Formula  Space group  Case  experiment  Functional  Remark  Result
monoclinic KBiP2S6  P2_1  -  -  DFT-r2SCAN  -  energy given off on taking up O2 5.78 eV per molecule; mass that the first step takes up as O2 3.2 %
cubic SrCaSn  F-43m  -  -  DFT-r2SCAN  -  calculated band gap 0.84 eV
tetragonal Eu2MgF6  I4/mmm  -  -  DFT-r2SCAN  the magnetic order is undecided  magnetic moment 1.56 μB per atom
monoclinic HfZrNiP  P2_1/m  -  -  DFT-r2SCAN  -  density 9.10 g/cm³; energy above competing phases -14 meV/atom; cohesive energy 6.10 eV/atom; states at Fermi level 0.47 per eV per atom
Li2BaCl4  I-42m  -  -  r²SCAN+rVV10  -  formation energy -2.35 eV per atom
orthorhombic CaZnAs2  Imm2  -  -  DFT-HSE06  -  calculated band gap 0.25 eV
triclinic Fe2O(CO3)2  P-1  -  -  DFT-PBE  -  largest atomic moment 3.30 μB; magnetisation 0.00 T; lead of parallel spins over the best other order -362 meV per magnetic atom
D019 MoCo3  -  -  -  DFT-r2SCAN  -  density 9.82 g/cm³; energy above competing phases 102 meV/atom; cohesive energy 4.85 eV/atom; states at Fermi level 0.69 per eV per atom
orthorhombic Zr4Ti3W5  Amm2  -  -  DFT-PBE  -  bulk modulus 162 GPa
tetragonal MgHfPd2Sb2  I-42d  -  -  DFT-r2SCAN  -  formation energy -0.78 eV per atom
monoclinic BaLa3Fe4O12  Cm  -  -  r²SCAN+U  the magnetic order is undecided  largest atomic moment 3.90 μB; magnetisation 0.43 T; size of the spin polarisation at Fermi level 100 %; lead of parallel spins over the best other order -76 meV per magnetic atom
BaGa2Ge4  C2/m  -  -  DFT-PBEsol  -  volume 24.4 Å³ per atom
cubic KCrTe2  Fd-3m  transition: Curie  -  r²SCAN fit to orders  -  Curie-Weiss temperature by the fit to orders 594 K; magnon bandwidth by the fit to orders 145 meV; spin-wave stiffness by the fit to orders 282 meV Å²
orthorhombic Ti4Be3Si3  Amm2  -  -  DFT-r2SCAN  -  formation energy -0.57 eV per atom
monoclinic Na2GaBO4  Pc  -  -  DFT-r2SCAN  -  calculated band gap 4.44 eV
orthorhombic LaWO3N  Ima2  -  -  DFT-r2SCAN  -  formation energy -2.53 eV per atom
hexagonal BaHgSn  P6_3mc  -  -  r²SCAN+rVV10  -  formation energy -0.72 eV per atom
WFeP2  P21/m  -  -  DFT-r2SCAN  -  volume 13.6 Å³ per atom
tetragonal Cs2Rb2KF5  P4_2/m  -  -  DFT-r2SCAN  -  magnetic moment 0.00 μB per atom
Bi2SnTe4  R-3m  -  -  HSEsol  -  volume 32.7 Å³ per atom
monoclinic Na3Ni2CoO6  C2/m  -  -  DFT-r2SCAN  the magnetic order is undecided  largest atomic moment 0.86 μB; magnetisation 0.20 T; size of the spin polarisation at Fermi level 100 %; lead of parallel spins over the best other order 0.0 meV per magnetic atom
GdP  Fm-3m  -  -  DFT-PBE  -  formation energy -1.63 eV per atom
RbPbBr3  P-1  -  -  r²SCAN+rVV10  -  density 4.74 g/cm³; energy above competing phases 33 meV/atom; cohesive energy 3.10 eV/atom
cubic LaAuSn  F-43m  -  -  DFT-HSE06  -  calculated least direct gap 0.92 eV
hexagonal strontium nickelate  P6_3/mmc  -  -  DFT-r2SCAN  -  density 5.44 g/cm³; cohesive energy 4.93 eV/atom
CsCoO2  I-42d  -  -  r²SCAN+U+rVV10 fit to orders, mean field  -  mean-field Néel temperature by the fit to orders 1192 K
monoclinic IrGe  C2/m  -  -  DFT-r2SCAN  -  density 13.72 g/cm³; energy above competing phases 124 meV/atom; cohesive energy 5.71 eV/atom; states at Fermi level 0.33 per eV per atom
trigonal BaBe2As2  P-3m1  -  -  DFT-HSE06  -  calculated band gap 0.61 eV
K2ZnSiO4  Pc  -  -  DFT-r2SCAN  -  calculated band gap 4.23 eV
Hf2ReCu  Fm-3m  -  -  DFT-r2SCAN  -  calculated band gap 0.00 eV
trigonal K2TiF6 (potassium hexafluorotitanate)  P-3m1  -  density = 3.012 g/cm³ (relative density)  DFT-HSE06  -  calculated least direct gap 7.25 eV; density 2.93 g/cm³; energy above competing phases 11 meV/atom
CsBi2Br7  P-1  -  -  HSEsol  -  calculated band gap 3.31 eV